1. MoP (molybdenum phosphide) (P-6m2, #187), substrate-free layer, 3.98 nm thick, parallel to the (0001) plane, 25 atomic layers, symmetric Mo termination: RPBE on rescaled r²SCAN geometries (remark: this method missed its lab check on elements' work functions) Φ 3.92 eV
2. the gas-phase dissociation SnCl3(OPh)⁺ → SnCl3 + OPh⁺: ωB97M-V//ωB97X-D3(BJ) (remark: not checked against measurements) ΔE of dissociation at 0 K 2.75 eV
3. gas-phase reaction e + TaOI2 → TaI2 + O⁺ + 2e: ωB97M-V//ωB97X-D3(BJ) (remark: not checked against measurements; a ground state's spin is unsure) thermodynamic energy threshold E_thr at 0 K 21.88 eV
4. 6-atom Ni cluster on the Ru(0001) surface, lowest-lying isomer found, unreacted with the support: r²SCAN+rVV10 (remark: this method missed its lab check) binding energy per atom relative to isolated adatoms (positive = bound) 0.43 eV, energy per atom relative to the bulk metal 0.37 eV, E_bind per atom, free-atom reference (positive = stable) 4.48 eV, fragmentation energy into adsorbed clusters of 4 and 2 atoms 1.22 eV, fragmentation energy into adsorbed clusters of 3 and 3 atoms 1.07 eV
5. isolated slab with 8 metal-atom layers built from bulk ferroelectric Pca21 Hf0.5Zr0.5O2 in the (011) orientation, c as the polar axis, Hf and Zr alternating plane by plane, 37 Å² slab cell carrying 1 added F⁻ on its positive face and the same number of added H⁺ on its negative face: r²SCAN on r²SCAN+rVV10 geometries (remark: not checked against measurements; rough, as the bare film leaves this phase) E(products) − E(reactants) per pair of charges put on the faces when the bare slab takes up HF -1.667 eV
6. the reaction MoO2Cl2* + SiCl3* → MoO2Cl* + SiCl4* on Si-terminated tetragonal MoSi2(112): RPBE//rev-vdW-DF2 (remark: further bonds break past the saddle) activation energy Ea (reference: reactants adsorbed separately) 2.06 eV
7. β-silicon nitride (P6_3/m, #176), P_N, N site with 3 Si ligands, mean bond length 1.73 Å, net spin moment 1 μB when the charge is +1 and 0 μB when it is 0, metastable geometry at charge 0: DFT (r2SCAN) (remark: one charge is never the lowest (negative U); such values missed their lab check) E(q = +1, Req of q = 0) − E(q = +1, Req of q = +1) 0.71 eV, Huang–Rhys factor S for relaxation in charge state +1 from the geometry of charge state 0 9.6, effective harmonic phonon energy of the q = +1 potential energy curve in the +1/0 configuration coordinate diagram 63 meV, E(q = 0, Req of q = +1) − E(q = 0, Req of q = 0) 0.77 eV, Huang–Rhys factor S for relaxation in charge state 0 from the geometry of charge state +1 10, effective harmonic phonon energy of the q = 0 potential energy curve in the +1/0 configuration coordinate diagram 66 meV
8. AlN (aluminum nitride) (P6_3mc, #186), periodically ordered alloy containing 1 B_Al per 6 Al lattice sites, wurtzite, charge-neutral Al5BN6 supercell, space group P31m, uniaxial tension along [0001], other stress components relaxed: DFT (r2SCAN) (remark: past the peak, where the crystal may have given way) true stress at 9.1% elongation 26.6 GPa